Simulation summary

Calculations on Na1 Sb1 Se3 (#12) with SCAN yield a theoretical VBM–CBM gap of 1.22 eV.